Calculated properties

Si(100)-(2×1), with one NH2 and one H on each dimer, and every NH2 on the same side of the row, recoil ejection of SiH from the surface, entire SiH fragment knocked perpendicularly away from the surface, initially held by 3 Si–Si bonds with its Si atom 2.28 Å lower than the highest atom, lateral cell area 1.18 nm², 0 K | HSE06 on r2SCAN geometries (remark: the same calculation in r2SCAN missed its lab check on differences between elements' cohesive energies) | frozen-atom removal energy (to take neutral SiH far away with every atom frozen) 7.11 eV